DFT results

r2SCAN+rVV10 predicts that BiInCs$_3$As (011) [Ima2] has a specific surface energy of 0.26 J/m².
r2SCAN gives W$_2$SmNaO$_8$ [I$\bar{4}$] a maximum zone-center phonon frequency without the nonanalytic correction of 929 cm⁻¹, a position of the strongest Raman peak between 120 and 400 cm⁻¹ of 335 cm⁻¹, a differential Raman cross-section per unit volume of the most intense peak between 120 and 400 cm⁻¹ of 141.5 10⁻⁹ per cm and steradian, a peak area of the strongest Raman mode in the 120–400 cm⁻¹ region normalized to the area of the entire spectrum of 14 % and a total Raman efficiency S$_{tot}$ in the 120–400 cm⁻¹ window without LO lines of 351.7 10⁻⁹ per cm and steradian.
Boltzmann equation in PET-MAD, on a structure that the potential relaxed and DFT didn't gives BeSrAsH [P4/nmm] (temperature: 300, grain: 50) a κ$_l$,avg (grain size 50 nm, 300 K, MLIP-BTE) of 7.30 W/mK.
r2SCAN predicts that Na3HTe [P63/mmc] has a total magnetic moment per atom of 0.00 μ_B/atom.